- dangling bond on a Si atom bonded to three Si, with added O, near the interface of nitrided SiO2 on Si(001), 1.4 Å into the Si from interface 1: DFT (r2SCAN) (remark: one site in one model; shallow levels aren't counted; a lower structure may be missing; the passivant also bonds to other atoms) stable charge across the gap of Si -1 e